## decomposition of SiH₃CH₃* into CH₃* + SiH₃* on the Si-terminated (021) facet of TiSi₂ in the C49 structure (cell axes a < c < b)
r2SCAN+rVV10//rev-vdW-DF2 results
remark: the same calculation in rev-vdW-DF2 missed its lab check
activation energy from the adsorbed reactant: 1.51 eV
apparent activation energy relative to the gas-phase reactant: 1.18 eV

## a-In–Ga–Zn–O with cation ratio In:Ga:Zn = 1:3:6, O atom (bonded to 1 In, 1 Ga and 2 Zn; 3.90 Å from the defect) at an O vacancy (charge 0; the missing O was bonded to 1 In, 2 Ga and 1 Zn; nearest metals Ga at 1.6 Å, Ga at 1.7 Å, Zn at 1.8 Å, In at 2.8 Å and Ga at 3.2 Å)
r2SCAN meta-GGA results
remark: such values missed their lab check; a learned potential made the glass
C_Q(¹⁷O): 3.68 MHz
quadrupolar asymmetry parameter ηQ: 0.13

## cyclo[CH₂CH₂CH₂CH₂CH₂](ads) → cyclo[CH₂CH₂CH₂CH₂CH](ads) + H(ads) on the mixed Ru/Si-terminated (110) surface of CsCl-structured RuSi
rev-vdW-DF2 results
d(C–H) at the transition state for the bond being cleaved: 1.77 Å
magnitude of the imaginary vibrational wavenumber at the saddle point, slab kept rigid: 492 cm-1
net Bader charge of the adsorbate at the transition state: -0.16 e
ZPE correction to the forward barrier: -0.11 eV

## neutral N atom interacting with a neutral Ar atom in vacuum, lowest state found, E_int/Vnn, with Vnn the nuclear repulsion energy
scalar-relativistic r2SCAN results
remark: not checked against measurements
screening function Φ(R = 0.1 Å): 0.519
screening function Φ(R = 0.125 Å): 0.457
screening function Φ(R = 0.15 Å): 0.406
screening function Φ(R = 0.2 Å): 0.324
screening function Φ(R = 0.25 Å): 0.258
screening function Φ(R = 0.3 Å): 0.206

## ZnO, Vac_O–N_O center, charge 0, spin 1/2, about Cs symmetry, nucleus: O with 4 Zn at 1.97 to 1.99 Å, 3.78 Å from the atom with the most spin
r2SCAN on HSE06 geometries results
remark: this charge is never the stable one
¹⁷O quadrupolar coupling constant CQ: -0.62 MHz
N↑ − N↓ in the atom's Voronoi cell: 0.028 electrons

## gaseous GeMeCl, name: chloro(methyl)germanium
ωB97M-V without VV10//ωB97X-D3(BJ) results
net dipole moment: 2.35 D

## GaSb (F-43m, no. 216), full screw dislocation, Burgers vector 1/2⟨110⟩, line along ⟨110⟩, core structure: shuffle set, in the middle of a six-membered ring, dipole array with cores 21 Å apart
r2SCAN meta-GGA results
remark: not checked against measurements
smallest Ga-Sb bond distance in the core region: 2.58 Å
maximum Ga–Sb bond length at the dislocation core: 2.89 Å

## Al (Fm-3m, no. 225), (111) cleavage through a layer of interstitial H, H at the cleaved surface after relaxation, H areal density 3.63 nm⁻², i.e. 1 per 4 in-plane primitive cells, uncharged cell, interlayer spacing 2.30 Å at the cut
r2SCAN meta-GGA results
q_Bader(H): -0.98 e
shortest hydrogen-aluminum distance: 1.903 Å
height h_H above the highest host surface atom: 0.90 Å